compound	space group	case	theory	remark	result
intermetallic TaTiWMo	Pmmn	-1.5% uniaxial strain along [100]	PBE	-	calculated band gap 0.00 eV
Ti6GaAs (titanium gallium arsenide)	P-6m2	-2% biaxial strain in the (0001) plane	SevenNet-l3i5 (machine-learned potential)	-	energy relative to the unstrained cell 7.648 meV/atom; mean in-plane stress, positive in tension -4.141 GPa
Li2ReMoO6	R-3	-	MACE-MPA-0 (machine-learned potential)	-	lowest optical phonon at the zone centre (negative if imaginary) 156.0 cm⁻¹
intermetallic Fe2Mo	P63/mmc	-	PBEsol	doubtful	formation energy -0.07 eV/atom
Ba2ZrTiO6 (barium zirconium titanium oxide)	P4mm	+2% uniaxial strain along [100], other dimensions held	PET-MAD-S 1.6 (machine-learned potential)	-	lowest optical phonon at the zone centre (negative if imaginary) 87.28 cm⁻¹
In4PSb3	P3m1	+0.8% biaxial strain in the (0001) plane	PET-OMAD-S (machine-learned potential)	-	volume 32.5 Å³/atom
BiSbSeTe2	Cm	-	PBE+D3(BJ)	doubtful: the gap is so narrow that the bands may be crossed or inverted	calculated smallest direct gap 0.141 eV
Cd4S3SnTe2	I4mm	-	SevenNet-l3i5 (machine-learned potential)	doubtful: it relaxed to a cell whose proportions differ from the given one's by over 8%; without LO-TO splitting	highest zone-center phonon 260 cm-1
CaPbTi2O6 (calcium lead titanium oxide)	P4/mmm	-	rSCAN	-	formation energy -3.00 eV/atom
Li3SrInTe4 (lithium strontium indium telluride)	P-43m	-	PBE	-	elastic constant C44 7.01 GPa; Poisson's ratio (Hill average) 0.363; longitudinal speed of sound in a polycrystal 3.091 km/s; transverse speed of sound in a polycrystal 1.432 km/s; elastic Debye temperature 147.6 K
wolframite-type NbO4Sc	-	-2% biaxial strain in the (001) plane	PBEsol	-	volume 11.3 Å³/atom
1T-HfS2	-	+2% uniaxial strain along [1-100]	GLLB-SC	-	hole mass (harmonic mean over directions) 0.742 m_e